[TASK on r2SCAN geometries] F-43m SiGe containing 7.3×10²⁰ cm⁻³ of N_Ge defects (3.12% of Ge sites), ordered alloy, periodic dopants (q = 0, site sym. 3m), undoped r2SCAN cell, w/o SOC (remark: not checked against measurements): shift due to doping of the lowest-energy minority-spin level arising from the splitting of the valence band maximum (VBM) = -0.084 eV, share of the valence-band-edge spectral weight in its lowest-energy split component (minority spin) = 60 %, shift of the second-lowest minority-spin VBM-derived level upon doping = -0.033 eV, minority-spin spectral weight of the second-lowest level of the split valence band edge = 28 %
[HSE06 hybrid DFT] monoclinic hafnium oxide [P2_1/c, no. 14], C_{O}–N_{O} pair, lowest-energy configuration for each charge state (remark: not checked against measurements): lowest of the three principal elastic dipole components, charge +3, Fermi level pinned to the VBM (positive = lattice dilation) = 2.1 eV, middle eigenvalue of the elastic dipole tensor, charge state +3, EF at the valence band maximum (positive for lattice expansion) = 8.9 eV, P_max(q = +3, EF = E_VBM), largest eigenvalue of the elastic dipole tensor (positive = expansion) = 13.1 eV
[ωB97M-V//ωB97X-D3(BJ)] Rh(OAc) → Rh + OAc (gas phase) (remark: not checked against measurements; a ground state's spin is unsure; an atom's spin-orbit lowering may be too small): BDE(0 K) = 3.85 eV
[ωB97M-V/SMD//B3LYP-D4] acid hydrolysis of the Si–O bond in the low-k organosilicate cluster model Si(CH3)(OH)2-OSi(OH)3 by aqueous H3O⁺, microsolvated by 3 extra waters, 1 mol/L etchant, associative route (remark: this method missed its lab check; probably too high, as the hydronium must stay beside the bond): free energy of the pre-reaction complex with respect to the isolated reactants at 25 °C = 26.6 kJ mol⁻¹, relative Gibbs energy of TS1 (Si-O bond forming and H transfer, 25 °C, separated reactants taken as zero) = 88.7 kJ mol⁻¹, Gibbs energy of the addition intermediate at 25 °C measured from the isolated reactants = 88.0 kJ mol⁻¹, Gibbs energy of the Si–O cleavage/H-transfer transition state TS2 at 25 °C relative to the reactants at infinite separation = 97.2 kJ mol⁻¹, ΔG of the product complex vs. separated reactants (25 °C) = 49.6 kJ mol⁻¹
[RPBE//rev-vdW-DF2] the reaction CH2CHCH2* → CH2CCH2* + H* on Mo(321) (remark: not checked against measurements): reaction energy E_rxn, non-interacting separate adsorbates = 0.24 eV
[r2SCAN+rVV10] a shorted capacitor of wurtzite Al0.67Sc0.33N (0001) between Ir(110) electrodes, 8 cation planes thick, ordered alloy with zigzag chains of the rarer cation, fcc Ir strained to fit the film, abrupt single-domain model, at the interface that the polarization points away from (remark: not checked against measurements): interplanar distance from the film's interfacial cation layer to the nearest electrode plane = 2.42 Å, rumpling of the electrode's first atomic plane = 0.09 Å, total Bader charge in the interface-side half of the electrode slab = 1.07 e/nm², ⟨q_Bader⟩ of the film's outermost N atoms = -1.88 e, maximum height of the film's N atoms above its outermost cation plane = 0.64 Å
[PBEsol + defect scattering theory] RhSi [Pnma], Co on Rh's site (remark: not checked against measurements; only the initial slope, as a whole at.% may add far less; it's magnetic in only some functionals): Tr(Δρ0)/(3c) (c → 0) = 3.29 μΩ cm per at.%
[r2SCAN+rVV10//rev-vdW-DF2] an adlayer of (CH3)3CN on Si-terminated Mo5Si3(110), 1.01 nm² cell (remark: not checked against measurements; the surface itself rearranges; at best metastable in rev-vdW-DF2; a forced packing, past saturation): average formation energy per adsorbate at a coverage of 6.0 nm⁻², relative to gas-phase CH4, NH3 and H2 = 4.57 eV
[r2SCAN on r2SCAN+rVV10 geometries] Cu(100), with half a layer of Cl in fourfold hollows (c(2×2)), surface Cl atom (bonded to 4 Cu; level with the surface's top heavy atom; one of 8 alike): ground-state Bader charge of Cl = -0.53 e, net Bader charge of the core-ionized chlorine atom, core-hole charge included = -0.02 e
[binary-encounter-Bethe (BEB) theory on Hartree-Fock orbitals with an ωB97M-V threshold] gaseous Nb(NtBu)(NEt2)3, name: (tert-butylimido)tris(diethylamido)niobium (TBTDEN) (remark: not checked against measurements; Hartree-Fock's electronic state may differ from DFT's): peak value of the total electron ionisation cross-section Q_ion = 55.4 Å², electron impact energy at maximum σ_ion = 76 eV
[r2SCAN meta-GGA] ZnSe [F-43m], coherent twin boundary on (111), a rotation twin, with 10×10²⁰ free holes per cm³ (remark: not checked against measurements): fault energy per unit area = 10.0 mJ/m²
[r2SCAN + a Boltzmann size-effect model] Au3Cd [Pm-3m, no. 221], (111) surface orientation, in-plane transport direction orthogonal to [10-1], no grain boundaries, purely diffuse surface scattering (remark: not checked against measurements; its bulk resistivity comes from a calculation that missed its lab check): square-wire resistivity at 295 K and 5 nm linewidth = 24.0 μΩ cm, square-wire resistivity at 295 K and 10 nm linewidth = 15.0 μΩ cm, square-wire resistivity at 295 K and 20 nm linewidth = 10.5 μΩ cm